Calculated properties

With LDA, we obtain for monoclinic NbAlO4 (P2/c) (remark: doubtful: it includes the strain energy of another functional's geometry) an energy per atom referenced to the C2/m structure of -3.09 meV atom⁻¹.
With r²SCAN+D3(BJ), we obtain for rhombohedral ZrS2 (R-3m) (-1% biaxial strain in the (0001) plane) a lowest zone-center optical phonon frequency (negative if imaginary) of 20.80 cm^-1.